First-principles data

1. RbMg<sub>4</sub>P<sub>2</sub>Sb (P4/mmm): PET-OMat-S (machine-learned potential) formation energy -0.55 eV/atom
2. TaWVC<sub>3</sub> (R3): LDA formation energy -0.18 eV/atom
3. Y3RuAl3Si2 (P-62m): SevenNet-0 (machine-learned potential) formation energy -0.75 eV/atom
4. La<sub>3</sub>Zn<sub>2</sub>Ga (P4/mmm): rMS-RPBEl (remark: doubtful: it includes the strain energy of another functional's geometry) formation energy -0.39 eV/atom
5. SrPdP (P-6m2): RPA@r2SCAN formation energy -1.04 eV/atom
6. YLuNb2O8 (I-4): PBEsol formation energy -3.27 eV/atom
7. Fe<sub>2</sub>CoGe (P4/mmm): PBEsol formation energy -0.14 eV/atom
8. Ca<sub>2</sub>CdS<sub>3</sub> (Immm): r2SCAN+D3(BJ)-ATM formation energy -1.70 eV/atom